DFT results

crystal & space group & functional & result \\
\hline
Ba2TaAg3P4 & P42/nnm & DFT (r2SCAN) & G-modulus 26 GPa; Young's modulus E 69 GPa \\
MgS$_2$ & I4/mcm & DFT (r2SCAN) & enthalpy of formation -0.9 eV per atom \\